According to r2SCAN, Bi3Pd3O11 in Pn-3, cubic (remark: the magnetic order is undecided) has a maximum local magnetic moment of 0.08 Bohr magnetons, a volume magnetization μ0M of 0.05 T and a spin polarization ratio at the Fermi energy (absolute value) of 25 %.

According to r2SCAN+rVV10, Al7RuSi16O42(O2)3 in P1, triclinic (remark: the magnetic order is undecided) has a maximum local magnetic moment of 1.32 Bohr magnetons, a volume magnetization μ0M of 0.04 T and an energetic preference for ferromagnetism over the lowest-lying alternative ordering of 0.0 meV per magnetic atom.

According to r2SCAN+rVV10, Ba7LaCoFe3S16 in Pm has a maximum local magnetic moment of 3.30 Bohr magnetons, a volume magnetization μ0M of 0.05 T, a spin polarization ratio at the Fermi energy (absolute value) of 36 % and an energetic preference for ferromagnetism over the lowest-lying alternative ordering of -36 meV per magnetic atom.

According to r2SCAN, Co24Zn7GaN6 in R-3m, rhombohedral (remark: the magnetic order is undecided) has a maximum local magnetic moment of 1.53 Bohr magnetons, a volume magnetization μ0M of 0.85 T, a spin polarization ratio at the Fermi energy (absolute value) of 41 % and an energetic preference for ferromagnetism over the lowest-lying alternative ordering of 0.0 meV per magnetic atom.

At the r2SCAN+U level, NiFe2Si2O8 in P21/c, monoclinic shows a maximum local magnetic moment of 3.99 Bohr magnetons, a volume magnetization μ0M of 0.00 T and an energetic preference for ferromagnetism over the lowest-lying alternative ordering of -69 meV per magnetic atom.

At the r2SCAN level, CoIrGe in Pnma, orthorhombic (remark: the magnetic order is undecided) shows a maximum local magnetic moment of 1.60 Bohr magnetons, a volume magnetization μ0M of 0.45 T, a spin polarization ratio at the Fermi energy (absolute value) of 42 % and an energetic preference for ferromagnetism over the lowest-lying alternative ordering of 3 meV per magnetic atom.

According to r2SCAN, WReO6 in C2, monoclinic has a maximum local magnetic moment of 0.30 Bohr magnetons, a volume magnetization μ0M of 0.00 T and an energetic preference for ferromagnetism over the lowest-lying alternative ordering of -5 meV per magnetic atom.

At the r2SCAN+U level, CaTiV2O7 in Pnma, orthorhombic shows a maximum local magnetic moment of 0.71 Bohr magnetons, a volume magnetization μ0M of 0.00 T and an energetic preference for ferromagnetism over the lowest-lying alternative ordering of -1 meV per magnetic atom.